First-principles data

Within PBEsol on HSE06 geometries, Al on Zr's site next to a vacancy of O in monoclinic ZrO2 in P21/c (charge +2, spin 1/2, on the O site with 3 Zr at a mean 2.09 Å, about C1 symmetry, nucleus: Zr with 6 O at 2.02 to 2.22 Å, 2.15 Å from the atom with the most spin) is found to have a quadrupole coupling eQVzz/h of ⁹¹Zr of -65.9 MHz and a net spin on the atom (in its Voronoi cell) of -0.014 electrons.